{"compound": "Tl2SnVBr6", "space_group": "P21/c", "method": "r²SCAN+U+rVV10", "enthalpy of formation [eV atom⁻¹]": -0.97}
{"compound": "Zn2AgSc", "space_group": "Fm-3m", "method": "r2SCAN meta-GGA", "enthalpy of formation [eV atom⁻¹]": -0.28}
{"compound": "Pa4MnO10", "space_group": "I4/m", "method": "r2SCAN meta-GGA", "enthalpy of formation [eV atom⁻¹]": -3.63}
{"compound": "Cd5AgCl12", "space_group": "C2/m", "method": "r²SCAN+rVV10", "enthalpy of formation [eV atom⁻¹]": -1.27}
{"compound": "ScTi5Sn3", "space_group": "P63/mcm", "method": "r2SCAN meta-GGA", "enthalpy of formation [eV atom⁻¹]": -0.38}
{"compound": "Nb3Ti4", "space_group": "P21/m", "method": "r2SCAN meta-GGA", "enthalpy of formation [eV atom⁻¹]": 0.05}
{"compound": "TcIn3Na3O8", "space_group": "R-3m", "method": "r2SCAN meta-GGA", "enthalpy of formation [eV atom⁻¹]": -1.82}
{"compound": "Sn4AuRb3", "space_group": "Pmmn", "method": "r2SCAN meta-GGA", "enthalpy of formation [eV atom⁻¹]": -0.39}
{"compound": "SnAuScCa", "space_group": "F-43m", "method": "r2SCAN meta-GGA", "enthalpy of formation [eV atom⁻¹]": -0.70}
{"compound": "ThCa2H8", "space_group": "Immm", "method": "r2SCAN meta-GGA", "enthalpy of formation [eV atom⁻¹]": -0.64}
{"compound": "NbAu8Al2", "space_group": "C2/m", "method": "r2SCAN meta-GGA", "enthalpy of formation [eV atom⁻¹]": -0.14}
{"compound": "Am2GaSbO7", "space_group": "Imma", "method": "r2SCAN meta-GGA", "enthalpy of formation [eV atom⁻¹]": -2.53}